We ran B3LYP on Si4Ge3Sn (space group Pmm2, orthorhombic) and found that its theoretical direct band gap is 1.759 eV.
When Al4As3Sb (space group P-4m2, tetragonal) is calculated with DFT-PBEsol, the theoretical direct band gap is 0.940 eV.
We ran DFT-PBEsol on Y5AgSe8 (space group I-4, tetragonal) (+1.12% shear strain between [001] and [100]) and found that its theoretical direct band gap is 1.607 eV.
When Mg2Ti2Ir2InAl (space group P-4m2, tetragonal) (+1% biaxial strain in the (001) plane, other dimensions held) is calculated with GW (G0W0@PBEsol), the theoretical direct band gap is 1.303 eV and the median optical transition energy is 2.883 eV.
When gamma-SeO2 (space group Pmc21) (-1% biaxial strain in the (001) plane) is calculated with DFT (LDA), the theoretical direct band gap is 3.646 eV.
We ran r²SCANh on Pb2SnZnTe4 (space group Pm, monoclinic) and found that its theoretical direct band gap is 1.734 eV and its median optical transition energy is 3.860 eV.
We ran DFT-HSE06 on SrMgTi2N4 (space group P4mm, tetragonal) and found that its theoretical direct band gap is 1.970 eV.
When SnPt3S8 (space group P-3m1, trigonal) is calculated with HSE06+D3(BJ), the theoretical direct band gap is 1.783 eV.
We ran DFT-HSE06 on Sr3Sc3Ge2NbO14 (space group P321, trigonal) and found that its theoretical direct band gap is 5.633 eV.
When C18H10F3NO6S4 (space group P-1) (at 2 GPa) is calculated with PBE0, the theoretical direct band gap is 2.400 eV.
When Zn2AlPN4 (space group I-4, tetragonal) is calculated with v2-sregTM, the theoretical direct band gap is 3.595 eV.
When monoclinic CBr4 (space group C2/c) (at 2 GPa) is calculated with DD-RSH-CAM, the theoretical direct band gap is 4.863 eV.
In the lab, Kr (solid, Fm-3m) shows a band gap of 11.6 eV (single crystal). We ran HSE06+D3 on krypton (space group P63/mmc, hexagonal) and found that its theoretical direct band gap is 8.642 eV and its hole effective mass m_h* harmonically averaged over directions is 3.198 m0.
When Pb4Sn3Se2Te5 (space group R3m, rhombohedral) is calculated with DFT (LDA), the theoretical direct band gap is 0.220 eV.
When Mg4Sn3S7 (space group Imm2, orthorhombic) (at 2 GPa) is calculated with GW (G0W0@r²SCAN), the theoretical direct band gap is 1.060 eV.
We ran TASK on PbZn2O3 (space group Immm) (at 5 GPa) and found that its theoretical direct band gap is 2.929 eV.